Calculated properties

At the DFT-r2SCAN level, NbW₂Pt₂Si₆ (space group Cm) shows a heat of formation of -0.24 eV/atom. According to DFT-PBEsol, tellurium on the iodine site (1-fold site) in AgTl₂I₃ (space group R3̄) (1 in 18) has a substitutional energy of 1.81 eV. According to DFT-PBEsol, neutral thallium on the yttrium site in NaYTl₂Cl₆ (space group R3̄) (40-atom cell, from the pure elements) has a defect formation enthalpy ΔH_f of 6.57 eV. According to HISS+SOC, a (010) slab of Sr₂Cu₂HfSe₅ (space group C2/m) (8.0 Å film) has a calculated band-gap energy of 2.53 eV. At the MS-PBEl level, Ti₃Pt₂NiSi₃ (space group P3m1) shows a m_e* of 1.78 m_e. According to DFT-r2SCAN, zinc on the palladium site (13-fold site) in Pd₃Au₂Al (space group Cmmm) (5.56% Zn) has an electronic density of states near the Fermi level (within about 0.4 eV) of 0.282 states/eV per atom. At the r²SCAN+rVV10 level, tellurium on the iodine site (site 1 of 2) in NbBr₂I₂ (space group Immm) (1 in 16) shows a total spin magnetic moment of the cell of 1 μB and a maximum atom-resolved spin moment of 0.385 μB. According to r²SCAN+SOC, a (110) slab of W₃GeSi₅ (space group I4mm) (9.1 Å film) has an electronic density of states near the Fermi level (within about 0.2 eV) of 0.438 states/eV per atom. According to DFT-HSE06, a (010) slab of Ba₂AgCu (space group P2₁/m) (4.6 Å film) (remark: doubtful) has an electron affinity of 2.20 eV. According to BEEF-vdW, a (010) slab of LiCrGe₂O₆ (space group C2/c) (8.5 Å film) (remark: doubtful: it includes the strain energy of another functional's geometry) has a surface energy of 1.49 J m⁻². At the DFT-HSE06 level, sulfur on the chlorine site (2-fold site) in Cd₃AsCl₂Br (space group Pm) (1 in 8) shows a calculated widest DOS gap near the Fermi level E_F of 1.292 eV and a calculated ε(lowest unoccupied) − ε(highest occupied) of 0.000 eV. According to DFT-PBEsol, cadmium on the lithium site in LiLa₂AuO₂Se₂ (space group P4̄m2) (1 in 4) has a cell length a of 4.095 Å, a c-axis lattice parameter of 9.078 Å, an average bond length at the dopant site (8 nearest neighbors) of 2.863 Å and a change in cell volume per atom of 2.274 %. At the DFT-r2SCAN level, Mg₅Pt₆In (space group Immm) shows a heat of formation of -0.88 eV/atom. At the AM05 level, a (100) slab of Cs₂VOF₅ (space group I4mm) (6.2 Å film) shows an E_vac − E_VBM of 7.19 eV. At the PET-OMat-S (machine-learned potential) level, alpha-diniobium carbide (space group Pnma) shows a bulk modulus of 226 GPa. According to DFT-PBEsol, tin on the aluminum site (next to 1 C and 3 N) in Al₆C₃N₂ (space group R3̄m) (1 in 24) (remark: doubtful) has a total spin magnetic moment of the cell of 0.152 μB and a maximum atom-resolved spin moment of 0.002 μB.